ωB97M-V/SMD//B3LYP-D4 predicts that the aqueous oxidation of the Si-B bond of SiH2(OH)-BH3⁻ (a cluster model of boron-doped silicon) by H2O2 with F⁻ (microsolvated by 3 additional waters, 1 M etchant with its components preassociated, oxidation in a single step) (remark: this method missed its lab check; continuum solvation is poor at so high a charge) has an in vacuo electronic energy contribution to the free energy of activation at 25 °C of 343.9 kJ mol⁻¹, a solvation contribution to the Gibbs free energy of activation (implicit solvent, 25 °C) of -254.8 kJ mol⁻¹, a zero-point component ΔE_ZPE of the Gibbs activation energy at 25 °C of -3.7 kJ mol⁻¹, a thermal enthalpy contribution to the Gibbs free energy of activation at 25 °C of -0.1 kJ mol⁻¹ and a ΔG‡ − ΔH‡ at 25 °C (entropic term, −TΔS‡) of 47.9 kJ mol⁻¹.

ωB97M-V/SMD//B3LYP-D4 gives the oxidation of the Si–Ge bond in the SiGe cluster model Si(OH)3-GeH3 by ClO⁻ in water (3 additional explicit water molecules, 1 M etchant, single-step oxidation) (remark: this method missed its lab check; only the oxidant's O transfer was searched, and its Cl transfer may be much faster; ωB97M-V's barriers for Ge and SiGe are far above those from measured etch rates) an in vacuo electronic energy contribution to the free energy of activation at 25 °C of -103.2 kJ mol⁻¹, a solvation contribution to the Gibbs free energy of activation (implicit solvent, 25 °C) of 62.6 kJ mol⁻¹, a zero-point component ΔE_ZPE of the Gibbs activation energy at 25 °C of 15.8 kJ mol⁻¹, a thermal enthalpy contribution to the Gibbs free energy of activation at 25 °C of -4.4 kJ mol⁻¹ and a ΔG‡ − ΔH‡ at 25 °C (entropic term, −TΔS‡) of 65.3 kJ mol⁻¹.

ωB97M-V/SMD//B3LYP-D4 predicts that the reaction of SiH(OH)2-NHSiH3 (cluster model of silicon nitride) with HO2⁻ in water that cleaves the Si-N bond of the cluster while leaving the O-O bond of HO2⁻ intact (associative attack at 1 molar etchant, with 3 more water molecules included explicitly) (remark: this method missed its lab check; ωB97M-V's Si-N barriers are far below those from measured etch rates) has an in vacuo electronic energy contribution to the free energy of activation at 25 °C of 41.2 kJ mol⁻¹, a solvation contribution to the Gibbs free energy of activation (implicit solvent, 25 °C) of -6.2 kJ mol⁻¹, a zero-point component ΔE_ZPE of the Gibbs activation energy at 25 °C of -5.1 kJ mol⁻¹, a thermal enthalpy contribution to the Gibbs free energy of activation at 25 °C of -3.8 kJ mol⁻¹ and a ΔG‡ − ΔH‡ at 25 °C (entropic term, −TΔS‡) of 10.0 kJ mol⁻¹.

ωB97M-V/SMD//B3LYP-D4 gives H2O2 oxidation of the Si–H bond of the Si model cluster SiH(SiH3)2–H in water (4 additional explicit water molecules, 1 M etchant, stepwise oxidation) (remark: this method missed its lab check) an in vacuo electronic energy contribution to the free energy of activation at 25 °C of 108.7 kJ mol⁻¹, a solvation contribution to the Gibbs free energy of activation (implicit solvent, 25 °C) of -8.3 kJ mol⁻¹, a zero-point component ΔE_ZPE of the Gibbs activation energy at 25 °C of -3.8 kJ mol⁻¹, a thermal enthalpy contribution to the Gibbs free energy of activation at 25 °C of 0.8 kJ mol⁻¹ and a ΔG‡ − ΔH‡ at 25 °C (entropic term, −TΔS‡) of 47.6 kJ mol⁻¹.